At the r2SCAN+SOC level, trigonal TiW₃C₂Ge₂ (P3m1) shows an average DOS within approximately ±0.2 eV of the Fermi level of 0.357 states/eV per atom.

According to MACE-MPA-0 (machine-learned potential), rhombohedral SnCrCs₄Br₁₂ (R3̄m) has a mean atomic volume of 39 A^3/atom.

At the BEEF-vdW level, triclinic Ta₂Sb₂SO (P1̄) shows an average DOS within approximately ±0.4 eV of the Fermi level of 0.468 states/eV per atom.

According to r²SCAN, monoclinic Cu₂Mg₃Ca₂ (C2/m) has an average DOS within approximately ±0.2 eV of the Fermi level of 0.454 states/eV per atom.

According to r²SCAN, orthorhombic ordered Mg₀.₅Zn₀.₅LaGe (Immm) (at the lattice parameters of MgZnLa₂Sn₂) has a mean NN distance of 3.143 Å and an average distance from the Ge site to its 9 nearest neighbors of 3.191 Å.

At the PET-OMat-S (machine-learned potential) level, tetragonal ordered InAu₂Sb₀.₅As₀.₅ (I4/mmm) shows a formation energy from the elements of 0.0 eV per atom.

According to Stillinger-Weber (force field), tetragonal ordered Zn₀.₄Hg₀.₆Te (I4̄m2) (remark: without LO-TO splitting) has a top zone-centre optical mode of 259 cm^-1.

At the AM05 level, tetragonal CuFeTa₂ (P4/mmm) (at the lattice parameters of Hf₂FeCu) shows a magnetic moment of 0.2 μ_B/atom.